{"compound": "Ge₃SiO₈", "space_group": "C2/m", "method": "GGA-PBEsol", "shortest distance from Ge to its first shell of neighbours [Å]": 1.856, "longest distance from Ge to its first shell of neighbours [Å]": 1.923}
{"compound": "GeSi₂O₆", "space_group": "C2", "system": "-1.2% uniaxial strain parallel to [001]", "method": "GGA-PBEsol", "remark": "doubtful", "shortest distance from Ge to its first shell of neighbours [Å]": 1.739, "longest distance from Ge to its first shell of neighbours [Å]": 1.742}